Simulation summary

## ordered AlSb0.75As0.25 (space group P-43m), Cl replacing Sb, an ordered alloy
r2SCAN+rVV10 results
shortest Cl–Al bond length, q = +2: 2.43 angstrom
off-center displacement of Cl (charge state +2): 0.40 angstrom
shortest Cl–Al bond length, q = 0: 2.35 angstrom
off-center displacement of Cl (charge state 0): 1.06 angstrom